Simulation summary

Within r²SCAN+rVV10, the reaction S-S + HBr → S-Br + H-S of one molecule with one S-S bond in non-crystalline GeS2 (at one 2.06 Å bond picked as typical, with the attacked S bonded to 2 S, and the leaving S to 1 S and 1 Ge at an angle of 96° to the bond, in the product) (remark: a learned potential made the glass) is found to have a Bader charge of the attacked S of 0.06 e, a Bader charge of the leaving S of -0.35 e, a Bader charge of the molecule's Br of -0.12 e and a Bader charge of the transferred H of 0.04 e.